a-InGaZnO4 obtained at a quenching rate of 270 K ps⁻¹, O atom (neighbours In at 2.09 Å (which has 3 O), In at 2.20 Å (5 O), In at 2.30 Å (6 O); 3.23 Å from the defect) at an O vacancy (charge 0; the missing O was bonded to 3 In and 1 Ga; nearest metals In at 1.5 Å, In at 2.1 Å, In at 2.4 Å, Ga at 2.8 Å and In at 3.7 Å); HSE06 on r2SCAN geometries (remark: such values missed their lab check; a learned potential made the glass); NQCC C_Q for ¹⁷O: 4.95 MHz; electric-field-gradient (EFG) asymmetry η: 0.83